Calculated properties

Formula & Case & Method & Remark & Result \\
\hline
a free-standing (110) film of 6 cation layers cut from tetragonal (P42/nmc) ZrO2 & indexed on a 3.6 × 3.6 × 5.2 Å cell, at -1.5% biaxial strain, bare & r2SCAN+rVV10 & not checked against measurements; it may have no barrier to the lower form; only metastable & γ_surf (mean of both faces, relative to the equally strained crystal) 2.04 J/m^2; formation energy from unstrained monoclinic (P21/c) bulk 627.2 meV per cation; excess energy over the most stable geometry identified for the same slab 119 meV per cation; absolute vacuum-level difference between the two surfaces 0.01 eV \\
slab model of the monoclinic Hf0.5Zr0.5O2 (111) surface (P21/c, free-standing, 2 cation layers) & alternating Hf/Zr atomic layers, clean surfaces & HSE06 on r2SCAN+rVV10 geometries & not checked against measurements & γ_surf (mean of both faces) 1.27 J/m^2; relative energy with the bulk monoclinic (P21/c) phase set to zero 969.6 meV per cation; absolute vacuum-level difference between the two surfaces 0.02 eV \\